DFT results

When the reaction RuCl4* + Al* → RuCl3* + AlCl* on the Ru(0001) surface is calculated with r2SCAN+rVV10//rev-vdW-DF2 (remark: this method puts whole depositions too far uphill), the reaction energy (each species adsorbed separately) is -0.05 eV.

We ran rev-vdW-DF2 on Mo(OH)* → Mo* + OH* on the Mo(111) surface (remark: this method puts whole depositions too far uphill) and found that its reaction energy (each species adsorbed separately) is 0.33 eV.

When the reaction O-H* + Al(iBu)3 → O-Al(iBu)2* + isobutane (Al(iBu)3 = triisobutylaluminium) on methylated amorphous SiO2 (a model of SiOCH), with 2.8 Si-CH3 and 1.4 OH per nm² (1.45 nm² cell) is calculated with r2SCAN+rVV10 (remark: not checked against measurements; one patch of a glass that a learned potential made; the slab may have a lower form), the reaction energy (from the separated reactants to the adsorbed products) is -2.76 eV, the reaction energy (from the separated reactants to the separated products) is -2.38 eV and the desorption energy of the gaseous product is 0.38 eV.